First-principles data

Crystal  Case  Theory  Remark  Result
amorphous SiO2 with 4.1 OH groups per square nanometer  reaction O-H* + O-ZnMe* → (O)2Zn* + CH4 (later ligand exchange; following O-H* + ZnMe2 → O-ZnMe* + CH4; the grafted Zn is bonded to one O of the surface), 1.45 nm² cell  transition-state theory on RPBE//r2SCAN+rVV10  r2SCAN+rVV10 missed its lab check on barriers; may be largely strain; one patch of a glass that a learned potential made  decadic logarithm of the kinetic constant for passing over the barrier, k in s⁻¹, at 100 °C -5.2; decadic logarithm of the kinetic constant for passing over the barrier, k in s⁻¹, at 200 °C -1.6; decadic logarithm of the kinetic constant for passing over the barrier, k in s⁻¹, at 300 °C 0.7; decadic logarithm of the kinetic constant for passing over the barrier, k in s⁻¹, at 400 °C 2.4
otherwise H-terminated Si(110)  reaction SiHCl3(g) → SiCl3* + H* (dissociative adsorption) at two bonded surface atoms (bare Si and bare Si), 1.25 nm² cell  transition-state theory on HSE06-D3(BJ)//r2SCAN+rVV10 with a ωB97M-V cluster correction  r2SCAN+rVV10 missed its lab check on barriers  log10 of the rate constant in s⁻¹ from the adsorbed state at 800 °C 8.6; log10 of the rate constant in s⁻¹ from the adsorbed state at 1000 °C 9.1
Si (001) (clean, 2x1, top 3 layers Ge)  reaction Si2H6(g) → Si2H5* + H* (dissociative adsorption) at the two atoms of one dimer (bare Ge and bare Ge), 2.36 nm² cell  transition-state theory on rev-vdW-DF2//r2SCAN+rVV10  r2SCAN+rVV10 missed its lab check on barriers  log10 of the rate constant in s⁻¹ from the adsorbed state at 800 °C 9.2; log10 of the rate constant in s⁻¹ from the adsorbed state at 1000 °C 9.6